Simulation summary

gas-phase reaction SiClI2CH3 + HI → SiClI3 + CH4 by r²SCAN-D4//ωB97X-D3(BJ) => reaction enthalpy at 298 K -56.5 kJ/mol
the gas-phase protolysis SiHCl2OH + H2O → SiCl2(OH)2 + H2 by PBE0-D3(BJ)//ωB97X-D3(BJ) => reaction enthalpy at 298 K -92.9 kJ/mol
abstraction reaction Ru(cymene)(chd) + CH3 -> Ru(cyclo[C(CH(CH3)2)CHCHC(CH2)CHCH])(chd) + CH4 (gas phase), chd: 1,3-cyclohexadiene, cymene: p-cymene by PBE0-D3(BJ)//ωB97X-D3(BJ) (remark: the same calculation in ωB97M-V missed its lab check on transition metals' reaction enthalpies) => reaction enthalpy at 298 K -59.2 kJ/mol
gas-phase reaction Al(CH3)ClF + HF → AlClF2 + CH4 by PW6B95-D3(BJ)//ωB97X-D3(BJ) => reaction enthalpy at 298 K -163.5 kJ/mol
the gas-phase addition MoOCl4 + HF → Mo(OH)Cl4F by CCSD(T)//ωB97X-D3(BJ) (remark: not checked against measurements) => reaction enthalpy at 298 K 87.4 kJ/mol
gas-phase abstraction Ta((CH3)3CN)(N(CH3)2)3 + CH3 → Ta(CH3C(CH2)(CH3)N)(N(CH3)2)3 + CH4 by PBE0-D3(BJ)//ωB97X-D3(BJ) (remark: the same calculation in ωB97M-V missed its lab check on transition metals' reaction enthalpies) => reaction enthalpy at 298 K -11.8 kJ/mol
gas-phase reaction WBr5 + HCl → WBr4Cl + HBr by PBE0-D3(BJ)//ωB97X-D3(BJ) (remark: the same calculation in ωB97M-V missed its lab check on transition metals' reaction enthalpies; strong spin-orbit coupling is left out) => reaction enthalpy at 298 K 1.7 kJ/mol
the gas-phase protolysis Ti(CH3)Cl3 + HI → Ti(CH3)Cl2I + HCl by CCSD(T)//ωB97X-D3(BJ) (remark: the same calculation in ωB97M-V missed its lab check on transition metals' reaction enthalpies) => reaction enthalpy at 298 K 7.8 kJ/mol
gas-phase reaction WOCl3F + HCl → WOCl4 + HF by PBE0-D3(BJ)//ωB97X-D3(BJ) (remark: the same calculation in ωB97M-V missed its lab check on transition metals' reaction enthalpies) => reaction enthalpy at 298 K 16.0 kJ/mol
gas-phase reaction Si(CH3)(OCH3)3 + CH3OH → Si(OCH3)4 + CH4 by ωB97M-V//ωB97X-D3(BJ) => reaction enthalpy at 298 K -116.4 kJ/mol, Gibbs energy of reaction at 100 °C and 1 bar -101.3 kJ/mol, Gibbs energy of reaction at 200 °C and 1 bar -96.5 kJ/mol, Gibbs energy of reaction at 300 °C and 1 bar -91.6 kJ/mol, Gibbs energy of reaction at 400 °C and 1 bar -86.5 kJ/mol
gas-phase silylation NbCp(CO)4 + SiH4 → Nb(SiH3)(CO)4 + CpH by ωB97M-V//ωB97X-D3(BJ) (remark: not checked against measurements; an atom bridges the metal and another atom in the product) => reaction enthalpy at 298 K 263.6 kJ/mol, Gibbs energy of reaction at 100 °C and 1 bar 248.8 kJ/mol, Gibbs energy of reaction at 200 °C and 1 bar 244.4 kJ/mol, Gibbs energy of reaction at 300 °C and 1 bar 240.0 kJ/mol, Gibbs energy of reaction at 400 °C and 1 bar 235.5 kJ/mol
bimolecular oxidative-addition reaction between Co(CO)3(g) and Cl2(g) producing CoCl2(CO)3(g) by PBE0-D3(BJ)//ωB97X-D3(BJ) (remark: the same calculation in ωB97M-V missed its lab check on transition metals' reaction enthalpies; the path may end in a higher isomer of the product) => reaction enthalpy at 298 K -268.1 kJ/mol
abstraction reaction Co(TMEDA)Cl2 + OH -> Co(CH3N(CH2)CH2CH2N(CH3)CH3)Cl2 + H2O (gas phase), tmeda: tetramethylethylenediamine by r²SCAN-D4//ωB97X-D3(BJ) (remark: the same calculation in ωB97M-V missed its lab check on transition metals' reaction enthalpies; spin-contaminated) => reaction enthalpy at 298 K -166.6 kJ/mol
gas-phase abstraction Ir(ethylcyclopentadienyl)(CO)2 + CH3 → Ir(cyclo[C(CH2CH2)CHCHCHCH])(CO)2 + CH4 by PW6B95-D3(BJ)//ωB97X-D3(BJ) (remark: the same calculation in ωB97M-V missed its lab check on transition metals' reaction enthalpies) => reaction enthalpy at 298 K -18.0 kJ/mol
the gas-phase reaction Hf(CH3)2Cp2 + SiH3OSiOSiH3 → Hf(Si(CH3)(OSiH3)2)(CH3)Cp2, second reactant: a molecular model of a twofold Si, which is a silylene; surface modeled: silica by PW6B95-D3(BJ)//ωB97X-D3(BJ) (remark: not checked against measurements) => reaction enthalpy at 298 K -172.3 kJ/mol
bimolecular oxidative-addition reaction between RhCl(PF3)(g) and CH3OH(g) producing RhH(CH3O)Cl(PF3)(g) by ωB97M-V//ωB97X-D3(BJ) (remark: this method missed its lab check on transition metals' reaction enthalpies) => reaction enthalpy at 298 K -26.3 kJ/mol, Gibbs energy of reaction at 100 °C and 1 bar 37.2 kJ/mol, Gibbs energy of reaction at 200 °C and 1 bar 54.6 kJ/mol, Gibbs energy of reaction at 300 °C and 1 bar 71.7 kJ/mol, Gibbs energy of reaction at 400 °C and 1 bar 88.8 kJ/mol
gas-phase oxidative addition Rh(EtCp) + H2S → RhH(EtCp)(SH) by ωB97M-V//ωB97X-D3(BJ) (remark: this method missed its lab check on transition metals' reaction enthalpies) => reaction enthalpy at 298 K -188.3 kJ/mol, Gibbs energy of reaction at 100 °C and 1 bar -124.0 kJ/mol, Gibbs energy of reaction at 200 °C and 1 bar -106.5 kJ/mol, Gibbs energy of reaction at 300 °C and 1 bar -89.0 kJ/mol, Gibbs energy of reaction at 400 °C and 1 bar -71.8 kJ/mol
gas-phase oxidative addition MoHCp(CO)2 + HCl → MoH2CpCl(CO)2 by r²SCAN-D4//ωB97X-D3(BJ) (remark: the same calculation in ωB97M-V missed its lab check on transition metals' reaction enthalpies) => reaction enthalpy at 298 K -128.5 kJ/mol
the gas-phase protolysis RuClF4 + HCl → RuCl2F3 + HF by PBE0-D3(BJ)//ωB97X-D3(BJ) (remark: the same calculation in ωB97M-V missed its lab check on transition metals' reaction enthalpies) => reaction enthalpy at 298 K -35.6 kJ/mol
the gas-phase addition Mo((CH3)3CN)2Cl2 + NH3 → Mo((CH3)3CNH)((CH3)3CN)(NH2)Cl2 by PBE0-D3(BJ)//ωB97X-D3(BJ) (remark: not checked against measurements) => reaction enthalpy at 298 K -25.1 kJ/mol
gas-phase oxidative addition of CH3OH at Ru(cod)(CO)2 to form RuH(CH3O)(cod)(CO)2, cod: 1,5-cyclooctadiene by PW6B95-D3(BJ)//ωB97X-D3(BJ) (remark: the same calculation in ωB97M-V missed its lab check on transition metals' reaction enthalpies) => reaction enthalpy at 298 K -25.4 kJ/mol
gas-phase reaction TaH(CH3)3Cl + H2 → TaH2(CH3)3 + HCl by PBE0-D3(BJ)//ωB97X-D3(BJ) (remark: the same calculation in ωB97M-V missed its lab check on transition metals' reaction enthalpies) => reaction enthalpy at 298 K 165.4 kJ/mol
gas-phase abstraction Rh(EtCp)(cod) + OH → Rh(cyclo[C(CHCH3)CHCHCHCH])(cod) + H2O, cod: 1,5-cyclooctadiene by r²SCAN-D4//ωB97X-D3(BJ) (remark: the same calculation in ωB97M-V missed its lab check on transition metals' reaction enthalpies) => reaction enthalpy at 298 K -134.5 kJ/mol
the gas-phase ligand exchange HfI4 + Al(C2H5)3 → Hf(C2H5)I3 + Al(C2H5)2I by r²SCAN-D4//ωB97X-D3(BJ) (remark: not checked against measurements) => reaction enthalpy at 298 K 6.1 kJ/mol
the gas-phase abstraction Zn(C2H5)2 + NH2 → Zn(CH3CH)(C2H5) + NH3 by PBE0-D3(BJ)//ωB97X-D3(BJ) => reaction enthalpy at 298 K -51.4 kJ/mol
O-transfer channel of the gas-phase Ru(CO)3 + N2O reaction leading to RuO(CO)3 + N2 by ωB97M-V//ωB97X-D3(BJ) (remark: this method missed its lab check on transition metals' reaction enthalpies) => reaction enthalpy at 298 K -256.4 kJ/mol, Gibbs energy of reaction at 100 °C and 1 bar -253.8 kJ/mol, Gibbs energy of reaction at 200 °C and 1 bar -252.7 kJ/mol, Gibbs energy of reaction at 300 °C and 1 bar -251.6 kJ/mol, Gibbs energy of reaction at 400 °C and 1 bar -250.4 kJ/mol
gas-phase ligand exchange Sc(MeCp)3 + Al(CH3)3 → Sc(MeCp)2(CH3) + Al(MeCp)(CH3)2 by r²SCAN-D4//ωB97X-D3(BJ) (remark: not checked against measurements) => reaction enthalpy at 298 K 48.2 kJ/mol
metathesis reaction Ta(CH3)3Cl2 + Zn(C2H5)2 → Ta(C2H5)(CH3)2Cl2 + Zn(C2H5)(CH3) in the gas phase by PBE0-D3(BJ)//ωB97X-D3(BJ) (remark: not checked against measurements) => reaction enthalpy at 298 K -12.9 kJ/mol
gas-phase addition Mo((CH3)3CN)2Cl2 + N2H4 → Mo((CH3)3CNH)((CH3)3CN)(NH2NH)Cl2 by ωB97M-V//ωB97X-D3(BJ) (remark: not checked against measurements) => reaction enthalpy at 298 K -70.5 kJ/mol, Gibbs energy of reaction at 100 °C and 1 bar 2.3 kJ/mol, Gibbs energy of reaction at 200 °C and 1 bar 21.4 kJ/mol, Gibbs energy of reaction at 300 °C and 1 bar 40.2 kJ/mol, Gibbs energy of reaction at 400 °C and 1 bar 58.8 kJ/mol
metathesis reaction SiH3N(CH3)2 + SnCl4 → SiH2ClN(CH3)2 + SnHCl3 in the gas phase by CCSD(T)//ωB97X-D3(BJ) (remark: not checked against measurements) => reaction enthalpy at 298 K -41.6 kJ/mol
the gas-phase protolysis Nb((CH3)3CN)(N(CH3)2)3 + (CH3)3CNH2 → Nb((CH3)3CNH)((CH3)3CN)(N(CH3)2)2 + HN(CH3)2 by ωB97M-V//ωB97X-D3(BJ) (remark: this method missed its lab check on transition metals' reaction enthalpies) => reaction enthalpy at 298 K -1.7 kJ/mol, Gibbs energy of reaction at 100 °C and 1 bar -0.7 kJ/mol, Gibbs energy of reaction at 200 °C and 1 bar 0.2 kJ/mol, Gibbs energy of reaction at 300 °C and 1 bar 1.2 kJ/mol, Gibbs energy of reaction at 400 °C and 1 bar 2.3 kJ/mol
metathesis reaction HfHI3 + AlH3 → HfH2I2 + AlH2I in the gas phase by r²SCAN-D4//ωB97X-D3(BJ) (remark: not checked against measurements) => reaction enthalpy at 298 K 48.0 kJ/mol